First-principles data

* Ca5Ag3(001) surface in I4/mcm, tetragonal, a half layer of Ag termination above 2 Ca: r2SCAN surface relaxation Δz of the outer Ag atoms (relative to the slab center, outward positive) -0.66 Å
* wurtsalt ZnZrN2, N antisite on the Zn site: HSE06 charge-state transition level (-2/-3) referenced to the VBM 2.06 eV, charge-state transition level (-2/-3) under the CBM 1.14 eV